Simulation summary

CaNi4AsP2 (space group P4/mmm, #123)
functional: r2SCAN+SOC
density of states within about 0.4 eV of the Fermi energy: 0.618 states/eV per atom

V11Cr (space group Cmmm), (010) surface, 12.5 Å film
functional: r²SCAN
mean nearest-neighbour distance: 2.490 Å
height difference between the highest and lowest nuclei in the film: 10.35 Å
shortest nearest-neighbor distance: 2.429 Å

Ni3PdGe4 (space group Cc, #9)
functional: GGA-PBEsol
density of states within about 0.4 eV of the Fermi energy: 0.315 states/eV per atom
energy relative to the composition-weighted average of NiGe and PdGe in their Pnma forms: 25.01 meV/atom

Sc4Pd2NiZn (space group R-3m, #166), neutral Sc on the Zn site, 32-atom cell, from the pure elements
functional: HSE
remark: doubtful: it includes the strain energy of another functional's geometry
energy of formation: 1.81 eV

Ti4SiC2S (space group P-6m2, #187), (11-20) surface, 7.7 Å film
functional: LDA
remark: doubtful: it includes the strain energy of another functional's geometry
E_surf: 2.69 J/m²

MgBe2N2 (space group P-3m1), neutral Mg vacancy, 45-atom cell, from the pure elements
functional: r²SCAN
energy of formation: 5.43 eV

TiAl2 (space group Pmmn, #59), (001) surface, 8.4 Å film
functional: r²SCAN
density of states within about 0.2 eV of the Fermi energy: 0.741 states/eV per atom

In2NP (space group P3m1, #156), Sn substituting for P (site 3 of 4), 25% Sn
functional: GGA-PBEsol
remark: doubtful
net spin magnetisation per cell: 0.160 μ_B
largest local magnetic moment (spin contribution): 0.053 μ_B